DFT results

According to r2SCAN+rVV10, La4O4Se3 in Amm2 has a net magnetic moment of 0.00 μB/atom.
At the DFT (r2SCAN) level, trigonal CsNi3PbSn4 in P3m1 shows a net magnetic moment of 0.00 μB/atom.